Within r2SCAN, Hf6RuSb2 (P-62m) is found to have a bulk modulus B_0 of 133 GPa.

Within r2SCAN, BeGeAsP (Cc) is found to have a calculated band-gap energy of 0.97 eV.

Within r2SCAN+rVV10, Sb16Te3 (R-3m) is found to have a total magnetic moment per atom of 0.00 μB per atom.

Within the RPA on formation and cohesion (on r2SCAN's orbitals), PtIn6Ga2O8 (Fm-3m) (remark: from fcc In) is found to have a RPA formation energy of -1.68 eV/atom.

CaAl2Si2-type BaMg2As2 was studied in HSE06, where its calculated minimum direct band gap equals 2.17 eV, its crystal density equals 4.13 g/cm³ and its energy above the convex hull of competing phases equals -123 meV/atom.

NiAs-type nickel bismuthide was studied in r2SCAN, where its average volume per atom equals 19.2 A^3/atom.

Fe7Pt (Im-3m) was studied in r2SCAN, where its largest atom-resolved magnetic moment equals 2.95 Bohr magnetons, its μ_0M equals 2.33 T, its magnitude of the spin polarisation P at the Fermi energy equals 24 % and its lowest energy among non-FM spin configurations, referenced to FM equals 188 meV per magnetic atom.

Within r2SCAN, strontium orthoplumbate (Pbam) is found to have a bulk modulus B_0 of 104 GPa.

Within r2SCAN, Ba5OS4 (R-3m) is found to have a bulk modulus B_0 of 48 GPa.

Within r2SCAN, a (012) slab of Ti3Mo3B4 (Amm2) is found to have a specific surface energy of 3.42 J m-2.

YCo2Ga3 (P6/mmm) was studied in r2SCAN, where its average volume per atom equals 15.5 A^3/atom.

MgAl10O16 (R3m) was studied in r2SCAN, where its bulk modulus B_0 equals 208 GPa.